Simulation summary

Formula	Space group	Theory	Remark	Result
K3Ti3I14	P-1	r²SCAN+rVV10	the magnetic order is undecided	net magnetic moment μ 0.05 μB/atom
double perovskite Ca2FeSbO6	-	r2SCAN meta-GGA	-	atomic volume 11.7 Å^3/atom